Formula, Symmetry, System, Theory, Remark, Result
polar orthorhombic HfO2, Pca2_1, "Zr-for-Hf substitution next to a Zr-for-Hf substitution, charge -1, spin 1/2, about C1 symmetry, nucleus: Zr with 7 O at 2.08 to 2.27 Å, part of the defect and with the most spin", HSE06, the electron may be partly the host's own, net spin on the atom (in its Voronoi cell) 0.308 electrons; net s spin on the atom (in its PAW sphere) 0.025 electrons; net p spin on the atom (in its PAW sphere) 0.002 electrons; net d spin on the atom (in its PAW sphere) 0.216 electrons; net f spin on the atom (in its PAW sphere) 0.001 electrons
4H-SiC, P63mc, "As on Si's site next to Be on Si's site, 4H polytype, charge 0, spin 1/2, on the hexagonal site of Si and the quasi-cubic site of Si, about C1 symmetry, nucleus: Si with 4 C at 1.86 to 1.90 Å, 1.86 Å from the atom with the most spin, the 2nd highest in isotropic coupling's size of 3 such", r2SCAN on HSE06 geometries, -, net spin on the atom (in its Voronoi cell) 0.003 electrons
cubic GaAs, -, "As-on-Ga antisite next to an O-for-As substitution, charge 0, spin 1/2, about C3v symmetry, nucleus: As with 4 Ga at 2.45 to 2.48 Å, 8.31 Å from the atom with the most spin, mean of 6 alike", DD-PBE0 on HSE06 geometries, this charge is never the stable one; the cell is far too small for this state, net spin on the atom (in its Voronoi cell) 0.010 electrons
wurtzite AlN, P63mc, "Hf on Al's site next to Y on Al's site, charge -1, spin 1, about Cs symmetry, nucleus: Al with 4 N at 1.82 to 1.90 Å, 5.47 Å from the atom with the most spin, mean of 2 alike", DD-PBE0 on HSE06 geometries, -, net spin on the atom (in its Voronoi cell) 0.008 electrons
diamond cubic Si, Fd-3m, "Au on Si's site next to In on Si's site, charge 0, spin 1, about C3v symmetry, nucleus: Si with 3 Si at 2.34 to 2.36 Å and 1 Au at 2.40 Å, 2.4 Å from the atom with the most spin, mean of 3 alike", DD-PBE0 on HSE06 geometries, the ground state is unsure, net spin on the atom (in its Voronoi cell) 0.220 electrons
alpha-quartz SiO2, -, "S-for-O substitution next to a Zr-for-Si substitution, charge -1, spin 1/2, about C1 symmetry, nucleus: Zr with 3 O at 1.97 to 2.00 Å and 1 S at 2.47 Å, part of the defect and with the most spin", DD-PBE0 on HSE06 geometries, -, net spin on the atom (in its Voronoi cell) 0.675 electrons
zinc-blende GaP, F-43m, "Cu-for-Ga substitution, charge 0, spin 1, about C3v symmetry, nucleus: P with 4 Ga at 2.36 to 2.38 Å, 5.92 Å from the atom with the most spin, mean of 6 alike", HSE06, sensitive to the k-mesh, net spin on the atom (in its Voronoi cell) 0.039 electrons; net s spin on the atom (in its PAW sphere) 0.002 electrons; net p spin on the atom (in its PAW sphere) 0.025 electrons
ZrHfO4, Pc, "Al-for-Hf substitution next to a Si-for-Hf substitution, polar orthorhombic phase, Hf and Zr in alternate (001) planes, charge 0, spin 1/2, about C1 symmetry, nucleus: Hf with 7 O at 2.05 to 2.37 Å, 3.6 Å from the atom with the most spin", DD-PBE0 on HSE06 geometries, "a lower, rearranged state exists", net spin on the atom (in its Voronoi cell) 0.002 electrons